Simulation summary

compound; symmetry; system; method; remark; energy relative to the Cm order with 50% unlike pairs [meV/atom]
ordered SnSe₀.₂₅S₀.₇₅; Pm; -; rev-vdW-DF2; -; -1.393
Li₂PbGeS₃Se; Cc; -; r²SCAN; -; 0.704
Cu2ZnGeTe3Se; P1; P1 order with 42% unlike pairs; PBEsol; -; 2.061
Si₂GeC₃; Cm; ordered, space group Cm, 33% unlike pairs; GAM; doubtful: it includes the strain energy of another functional's geometry; 6.280